Simulation summary

LDA run on Cd3Zn2S4Se (space group R3m) finished: energy of formation = -0.70 eV/atom
PBEsol run on Lu2PdAg (space group #123) finished: energy of formation = -0.61 eV/atom
r2SCAN run on Ba2HfFeO6 (space group Fm-3m) finished: energy of formation = -2.88 eV/atom
PBEsol run on CsCuClBr (space group #63) finished: energy of formation = -1.20 eV/atom
rSCAN run on YNi4Ge (space group #65) (remark: doubtful: it includes the strain energy of another functional's geometry) finished: energy of formation = -0.50 eV/atom
rMS-RPBEl run on Sc2N (space group #166) finished: energy of formation = -1.17 eV/atom
vdW-DF2 run on ScInZn2Rh2O8 (space group C2/m) finished: energy of formation = -1.88 eV/atom
HSE06 run on LuFeO3 (space group #167) (remark: doubtful: it includes the strain energy of another functional's geometry) finished: energy of formation = -2.59 eV/atom